TS2 of the OH⁻-mediated Ge-Ge bond cleavage in water for the germanium model cluster GeH2(GeH3)-GeH3, 1 further explicit water, etchant at 1 mol/L, direct path with no adduct; at this point: H transfer / B3LYP-D4/C-PCM / germanium–germanium separation along the bond to the leaving group: 4.051 angstrom / magnitude of the imaginary frequency ν‡: 1253 cm^-1
second transition state in the aqueous cleavage of the Ge-Ge bond of Ge(GeH3)2(OH)-GeH3 (a cluster model of germanium) by OH⁻ with N(CH3)4⁺, 3 further explicit waters, etchant at 1 mol/L, its parts already together, direct path with no adduct; at this point: H transfer / B3LYP-D4/C-PCM / germanium–germanium separation along the bond to the leaving group: 4.232 angstrom / magnitude of the imaginary frequency ν‡: 1393 cm^-1
first transition state in the aqueous cleavage of the Ge-Ge bond of Ge(GeH3)2(OH)-GeH3 (a cluster model of germanium) by water (helped by NH3), 3 further explicit waters, etchant at 1 mol/L, associative path; at this point: Ge-O forms and H transfer / B3LYP-D4/C-PCM / germanium–germanium separation along the bond to the leaving group: 2.442 angstrom / magnitude of the imaginary frequency ν‡: 188 cm^-1 / incipient Ge–O bond length: 2.559 angstrom / ∠(incoming group···central atom–leaving group): 81 deg
transition state in the aqueous oxidation of the Ge-Ge bond of GeH(GeH3)2-GeH3 (a cluster model of germanium) by H2O2 with HCl, 3 further explicit waters, etchant at 1 mol/L, its parts already together, one-step oxidation; at this point: 2 Ge-O bonds form, Ge-Ge breaks, O-O breaks and H transfer / B3LYP-D4/C-PCM / germanium–germanium separation along the bond to the leaving group: 2.566 angstrom / magnitude of the imaginary frequency ν‡: 550 cm^-1 / incipient Ge–O bond length: 2.463 angstrom / ∠(incoming group···central atom–leaving group): 60 deg
the first transition state in the aqueous cleavage of the Ge-Ge bond of Ge(GeH3)(OH)2-GeH3 (a cluster model of germanium) by OH⁻, no further explicit waters, etchant at 1 mol/L, associative path; at this point: Ge-O forms and H transfer / B3LYP-D4/C-PCM / germanium–germanium separation along the bond to the leaving group: 2.438 angstrom / magnitude of the imaginary frequency ν‡: 96 cm^-1 / incipient Ge–O bond length: 2.663 angstrom / ∠(incoming group···central atom–leaving group): 83 deg
aqueous GeH2-Ge on an edge of a ten-atom cage cut from germanium and capped with H, as on a (100) face, starting structure, before any attack on the bond at the dash / B3LYP-D4/C-PCM / germanium–germanium separation along the bond to the leaving group: 2.441 angstrom